Relaxed structures from a DFT study of the reaction CH3* + H* → CH4(g) (recombinative desorption) at facing atoms of two dimer rows (Si-CH3 and Si-H) on otherwise H-covered Si(001)-2×1

They can include metastable forms, forms that only their symmetry keeps from distorting, and reference structures, such as a clean host or a free molecule. Many lattices were held, and may come from another functional. Learned potentials proposed many of the starting structures, and made any amorphous part.

A slab (1 C, 50 H and 112 Si atoms), relaxed in r2SCAN+rVV10 with the first 64 atoms held:
163
Lattice="15.3748 0 0 0 15.3748 0 0 0 25" pbc="T T F"
H 1.922 0.789 6
H 5.766 0.789 6
H 9.609 0.789 6
H 13.453 0.789 6
H 1.922 3.055 6
H 5.766 3.055 6
H 9.609 3.055 6
H 13.453 3.055 6
H 1.922 4.633 6
H 5.766 4.633 6
H 9.609 4.633 6
H 13.453 4.633 6
H 1.922 6.899 6
H 5.766 6.899 6
H 9.609 6.899 6
H 13.453 6.899 6
H 1.922 8.476 6
H 5.766 8.476 6
H 9.609 8.476 6
H 13.453 8.476 6
H 1.922 10.742 6
H 5.766 10.742 6
H 9.609 10.742 6
H 13.453 10.742 6
H 1.922 12.32 6
H 5.766 12.32 6
H 9.609 12.32 6
H 13.453 12.32 6
H 1.922 14.586 6
H 5.766 14.586 6
H 9.609 14.586 6
H 13.453 14.586 6
Si 1.922 1.922 6.968
Si 5.766 1.922 6.968
Si 9.609 1.922 6.968
Si 13.453 1.922 6.968
Si 1.922 5.766 6.968
Si 5.766 5.766 6.968
Si 9.609 5.766 6.968
Si 13.453 5.766 6.968
Si 1.922 9.609 6.968
Si 5.766 9.609 6.968
Si 9.609 9.609 6.968
Si 13.453 9.609 6.968
Si 1.922 13.453 6.968
Si 5.766 13.453 6.968
Si 9.609 13.453 6.968
Si 13.453 13.453 6.968
Si 0 1.922 8.327
Si 3.844 1.922 8.327
Si 7.687 1.922 8.327
Si 11.531 1.922 8.327
Si 0 5.766 8.327
Si 3.844 5.766 8.327
Si 7.687 5.766 8.327
Si 11.531 5.766 8.327
Si 0 9.609 8.327
Si 3.844 9.609 8.327
Si 7.687 9.609 8.327
Si 11.531 9.609 8.327
Si 0 13.453 8.327
Si 3.844 13.453 8.327
Si 7.687 13.453 8.327
Si 11.531 13.453 8.327
Si 3.876 0 9.682
Si 7.654 0 9.682
Si 11.563 0 9.682
Si 15.341 0 9.682
Si 3.877 3.844 9.682
Si 7.654 3.844 9.682
Si 11.562 3.844 9.682
Si 15.342 3.844 9.682
Si 3.877 7.687 9.682
Si 7.655 7.687 9.682
Si 11.564 7.687 9.682
Si 15.342 7.687 9.682
Si 3.877 11.531 9.682
Si 7.654 11.531 9.682
Si 11.563 11.531 9.682
Si 15.342 11.531 9.682
Si 1.921 0 10.954
Si 9.608 0 10.954
Si 1.922 3.844 10.953
Si 9.608 3.846 10.955
Si 1.923 7.687 10.953
Si 9.61 7.687 10.953
Si 1.922 11.531 10.953
Si 9.608 11.529 10.955
Si 5.765 0 11.122
Si 13.452 0 11.122
Si 5.766 3.845 11.123
Si 13.453 3.843 11.121
Si 5.766 7.687 11.123
Si 13.454 7.687 11.121
Si 5.766 11.53 11.123
Si 13.453 11.531 11.121
Si 1.92 1.922 12.268
Si 9.607 1.923 12.268
Si 1.923 5.766 12.268
Si 9.609 5.768 12.27
Si 1.922 9.609 12.268
Si 9.609 9.607 12.269
Si 1.92 13.453 12.268
Si 9.608 13.452 12.267
Si 5.763 1.923 12.523
Si 13.451 1.922 12.522
Si 5.769 5.766 12.525
Si 13.453 5.765 12.521
Si 5.77 9.609 12.525
Si 13.453 9.61 12.521
Si 5.764 13.452 12.523
Si 13.451 13.453 12.522
Si 0.107 1.922 13.759
Si 3.732 1.922 13.761
Si 7.794 1.923 13.76
Si 11.419 1.922 13.761
Si 0.11 5.765 13.759
Si 3.735 5.765 13.76
Si 7.8 5.779 13.766
Si 11.424 5.767 13.759
Si 0.109 9.609 13.759
Si 3.735 9.61 13.76
Si 7.8 9.596 13.766
Si 11.423 9.608 13.759
Si 0.108 13.453 13.759
Si 3.732 13.453 13.761
Si 7.795 13.452 13.76
Si 11.419 13.452 13.761
Si 0.715 0 14.977
Si 3.122 0 14.978
Si 8.402 0 14.977
Si 10.81 0 14.978
Si 0.715 3.844 14.977
Si 3.123 3.844 14.978
Si 8.404 3.848 14.973
Si 10.811 3.846 14.976
Si 0.716 7.687 14.977
Si 3.123 7.688 14.975
Si 8.4 7.687 15.02
Si 10.81 7.687 14.972
Si 0.715 11.531 14.977
Si 3.123 11.531 14.978
Si 8.403 11.527 14.973
Si 10.811 11.529 14.976
H 0.181 0 16.371
H 3.655 0.001 16.372
H 7.869 -0.001 16.372
H 11.343 0 16.372
H 0.182 3.844 16.372
H 3.656 3.844 16.373
H 7.875 3.841 16.371
H 11.342 3.846 16.371
H 0.184 7.687 16.372
H 3.656 7.689 16.371
H 11.35 7.688 16.366
H 0.182 11.53 16.372
H 3.656 11.531 16.372
H 7.874 11.533 16.37
H 11.342 11.529 16.372
H 6.648 7.692 16.787
C 7.741 7.687 16.786
H 8.08 6.797 17.324
H 8.088 8.57 17.329

A slab (1 C, 50 H and 112 Si atoms), relaxed in r2SCAN+rVV10 with the first 64 atoms held:
163
Lattice="15.3748 0 0 0 15.3748 0 0 0 25" pbc="T T F"
H 1.922 0.789 6
H 5.766 0.789 6
H 9.609 0.789 6
H 13.453 0.789 6
H 1.922 3.055 6
H 5.766 3.055 6
H 9.609 3.055 6
H 13.453 3.055 6
H 1.922 4.633 6
H 5.766 4.633 6
H 9.609 4.633 6
H 13.453 4.633 6
H 1.922 6.899 6
H 5.766 6.899 6
H 9.609 6.899 6
H 13.453 6.899 6
H 1.922 8.476 6
H 5.766 8.476 6
H 9.609 8.476 6
H 13.453 8.476 6
H 1.922 10.742 6
H 5.766 10.742 6
H 9.609 10.742 6
H 13.453 10.742 6
H 1.922 12.32 6
H 5.766 12.32 6
H 9.609 12.32 6
H 13.453 12.32 6
H 1.922 14.586 6
H 5.766 14.586 6
H 9.609 14.586 6
H 13.453 14.586 6
Si 1.922 1.922 6.968
Si 5.766 1.922 6.968
Si 9.609 1.922 6.968
Si 13.453 1.922 6.968
Si 1.922 5.766 6.968
Si 5.766 5.766 6.968
Si 9.609 5.766 6.968
Si 13.453 5.766 6.968
Si 1.922 9.609 6.968
Si 5.766 9.609 6.968
Si 9.609 9.609 6.968
Si 13.453 9.609 6.968
Si 1.922 13.453 6.968
Si 5.766 13.453 6.968
Si 9.609 13.453 6.968
Si 13.453 13.453 6.968
Si 0 1.922 8.327
Si 3.844 1.922 8.327
Si 7.687 1.922 8.327
Si 11.531 1.922 8.327
Si 0 5.766 8.327
Si 3.844 5.766 8.327
Si 7.687 5.766 8.327
Si 11.531 5.766 8.327
Si 0 9.609 8.327
Si 3.844 9.609 8.327
Si 7.687 9.609 8.327
Si 11.531 9.609 8.327
Si 0 13.453 8.327
Si 3.844 13.453 8.327
Si 7.687 13.453 8.327
Si 11.531 13.453 8.327
Si 3.876 0 9.682
Si 7.654 0 9.682
Si 11.563 0 9.682
Si 15.341 0 9.682
Si 3.876 3.843 9.682
Si 7.654 3.844 9.682
Si 11.563 3.843 9.682
Si 15.342 3.844 9.682
Si 3.877 7.687 9.682
Si 7.655 7.687 9.682
Si 11.565 7.687 9.681
Si 15.343 7.687 9.682
Si 3.877 11.531 9.682
Si 7.654 11.531 9.682
Si 11.563 11.531 9.682
Si 15.341 11.531 9.682
Si 1.921 0 10.954
Si 9.608 0 10.955
Si 1.922 3.843 10.953
Si 9.609 3.844 10.954
Si 1.923 7.687 10.953
Si 9.611 7.687 10.953
Si 1.922 11.532 10.953
Si 9.609 11.529 10.955
Si 5.764 0 11.122
Si 13.452 0 11.122
Si 5.765 3.844 11.122
Si 13.452 3.843 11.122
Si 5.765 7.687 11.122
Si 13.453 7.687 11.121
Si 5.765 11.53 11.122
Si 13.452 11.531 11.122
Si 1.92 1.922 12.268
Si 9.608 1.922 12.268
Si 1.925 5.765 12.267
Si 9.611 5.767 12.267
Si 1.924 9.61 12.267
Si 9.61 9.607 12.268
Si 1.92 13.453 12.268
Si 9.607 13.452 12.268
Si 5.763 1.922 12.522
Si 13.45 1.922 12.523
Si 5.769 5.765 12.523
Si 13.453 5.765 12.522
Si 5.769 9.609 12.523
Si 13.453 9.609 12.522
Si 5.763 13.452 12.522
Si 13.45 13.453 12.523
Si 0.108 1.922 13.761
Si 3.732 1.922 13.761
Si 7.794 1.923 13.76
Si 11.419 1.922 13.762
Si 0.11 5.765 13.757
Si 3.737 5.765 13.761
Si 7.801 5.777 13.759
Si 11.422 5.767 13.761
Si 0.11 9.609 13.757
Si 3.737 9.61 13.76
Si 7.8 9.596 13.762
Si 11.422 9.606 13.761
Si 0.107 13.452 13.761
Si 3.732 13.453 13.761
Si 7.794 13.451 13.761
Si 11.418 13.452 13.762
Si 0.715 0 14.978
Si 3.123 0 14.979
Si 8.401 0 14.978
Si 10.809 0 14.979
Si 0.716 3.845 14.978
Si 3.124 3.844 14.979
Si 8.402 3.848 14.972
Si 10.81 3.846 14.977
Si 0.717 7.687 14.975
Si 3.124 7.688 14.975
Si 8.391 7.685 15.013
Si 10.803 7.687 14.976
Si 0.716 11.53 14.978
Si 3.124 11.531 14.979
Si 8.402 11.526 14.973
Si 10.81 11.528 14.977
H 0.182 0 16.373
H 3.656 0 16.373
H 7.867 0 16.372
H 11.341 0 16.374
H 0.182 3.847 16.372
H 3.657 3.844 16.373
H 7.871 3.844 16.368
H 11.339 3.846 16.373
H 0.187 7.687 16.37
H 3.655 7.688 16.371
H 11.343 7.686 16.369
H 0.183 11.528 16.372
H 3.657 11.531 16.373
H 7.872 11.531 16.37
H 11.339 11.528 16.373
H 6.608 7.674 16.744
C 7.702 7.676 16.767
H 8.033 6.786 17.31
H 8.03 8.559 17.32

A slab (1 C, 50 H and 112 Si atoms), relaxed in r2SCAN+rVV10 with the first 64 atoms held:
163
Lattice="15.3748 0 0 0 15.3748 0 0 0 25" pbc="T T F"
H 1.922 0.789 6
H 5.766 0.789 6
H 9.609 0.789 6
H 13.453 0.789 6
H 1.922 3.055 6
H 5.766 3.055 6
H 9.609 3.055 6
H 13.453 3.055 6
H 1.922 4.633 6
H 5.766 4.633 6
H 9.609 4.633 6
H 13.453 4.633 6
H 1.922 6.899 6
H 5.766 6.899 6
H 9.609 6.899 6
H 13.453 6.899 6
H 1.922 8.476 6
H 5.766 8.476 6
H 9.609 8.476 6
H 13.453 8.476 6
H 1.922 10.742 6
H 5.766 10.742 6
H 9.609 10.742 6
H 13.453 10.742 6
H 1.922 12.32 6
H 5.766 12.32 6
H 9.609 12.32 6
H 13.453 12.32 6
H 1.922 14.586 6
H 5.766 14.586 6
H 9.609 14.586 6
H 13.453 14.586 6
Si 1.922 1.922 6.968
Si 5.766 1.922 6.968
Si 9.609 1.922 6.968
Si 13.453 1.922 6.968
Si 1.922 5.766 6.968
Si 5.766 5.766 6.968
Si 9.609 5.766 6.968
Si 13.453 5.766 6.968
Si 1.922 9.609 6.968
Si 5.766 9.609 6.968
Si 9.609 9.609 6.968
Si 13.453 9.609 6.968
Si 1.922 13.453 6.968
Si 5.766 13.453 6.968
Si 9.609 13.453 6.968
Si 13.453 13.453 6.968
Si 0 1.922 8.327
Si 3.844 1.922 8.327
Si 7.687 1.922 8.327
Si 11.531 1.922 8.327
Si 0 5.766 8.327
Si 3.844 5.766 8.327
Si 7.687 5.766 8.327
Si 11.531 5.766 8.327
Si 0 9.609 8.327
Si 3.844 9.609 8.327
Si 7.687 9.609 8.327
Si 11.531 9.609 8.327
Si 0 13.453 8.327
Si 3.844 13.453 8.327
Si 7.687 13.453 8.327
Si 11.531 13.453 8.327
Si 3.876 0 9.681
Si 7.654 0 9.682
Si 11.564 0 9.681
Si 15.341 0 9.681
Si 3.875 3.844 9.682
Si 7.655 3.844 9.682
Si 11.563 3.843 9.681
Si 15.341 3.843 9.681
Si 3.876 7.687 9.683
Si 7.655 7.688 9.683
Si 11.563 7.687 9.684
Si 15.345 7.687 9.685
Si 3.875 11.531 9.683
Si 7.655 11.531 9.683
Si 11.564 11.531 9.681
Si 15.342 11.531 9.681
Si 1.921 0 10.952
Si 9.609 0 10.952
Si 1.92 3.843 10.954
Si 9.61 3.843 10.954
Si 1.925 7.688 10.96
Si 9.608 7.688 10.959
Si 1.921 11.531 10.955
Si 9.61 11.532 10.954
Si 5.765 0 11.121
Si 13.452 0 11.121
Si 5.765 3.841 11.121
Si 13.452 3.842 11.119
Si 5.765 7.688 11.122
Si 13.453 7.687 11.123
Si 5.765 11.533 11.122
Si 13.453 11.533 11.119
Si 1.92 1.92 12.266
Si 9.609 1.921 12.266
Si 1.92 5.766 12.273
Si 9.612 5.767 12.273
Si 1.922 9.609 12.275
Si 9.612 9.609 12.273
Si 1.92 13.454 12.266
Si 9.609 13.455 12.266
Si 5.764 1.921 12.522
Si 13.451 1.922 12.522
Si 5.764 5.765 12.519
Si 13.453 5.761 12.52
Si 5.765 9.61 12.522
Si 13.454 9.614 12.52
Si 5.764 13.454 12.522
Si 13.452 13.453 12.521
Si 0.108 1.921 13.759
Si 3.731 1.92 13.759
Si 7.796 1.92 13.758
Si 11.42 1.921 13.76
Si 0.105 5.762 13.762
Si 3.741 5.759 13.763
Si 7.789 5.759 13.762
Si 11.427 5.761 13.762
Si 0.105 9.612 13.762
Si 3.741 9.615 13.767
Si 7.791 9.616 13.763
Si 11.428 9.614 13.762
Si 0.108 13.453 13.759
Si 3.731 13.454 13.758
Si 7.797 13.455 13.757
Si 11.42 13.454 13.759
Si 3.104 7.686 14.933
Si 8.431 7.687 14.926
Si 0.715 0 14.977
Si 3.122 -0.001 14.977
Si 8.404 0 14.977
Si 10.811 0 14.977
Si 0.716 3.841 14.979
Si 3.124 3.838 14.98
Si 8.404 3.838 14.979
Si 10.811 3.841 14.979
Si 0.708 7.687 14.975
Si 10.826 7.687 14.974
Si 0.715 11.534 14.978
Si 3.123 11.537 14.981
Si 8.406 11.538 14.979
Si 10.813 11.534 14.978
H 0.181 -0.001 16.371
H 3.657 -0.001 16.371
H 7.868 -0.001 16.37
H 11.345 0 16.371
H 0.183 3.839 16.373
H 3.658 3.837 16.374
H 7.87 3.837 16.372
H 11.344 3.84 16.373
H 0.178 7.687 16.37
H 11.354 7.687 16.37
H 0.182 11.536 16.372
H 3.655 11.547 16.375
H 7.875 11.543 16.373
H 11.345 11.537 16.373
H 5.881 9.394 16.54
C 5.69 9.303 17.611
H 4.614 9.271 17.783
H 6.147 8.385 17.981
H 6.12 10.161 18.127
